First-principles data

Calculations on rhombohedral Ca4 Cu3 P3(0001) (space group R3m) with learned potential, on a structure that it relaxed and DFT didn't yield an adsorption energy of atomic nitrogen with the structure optimized and evaluated by a machine-learning potential of -0.51 eV. With PET-MAD, on a structure that it relaxed and DFT didn't, we obtain for tetragonal Co1 Ir1 P1(001) (space group P4/nmm) an adsorption energy of atomic nitrogen with the structure optimized and evaluated by a machine-learning potential of -0.44 eV, an adsorption energy of atomic oxygen with the structure optimized and evaluated by a machine-learning potential of 0.45 eV and an adsorption energy of N relative to that of O from a machine-learned potential (structures relaxed with the same potential) of -0.89 eV.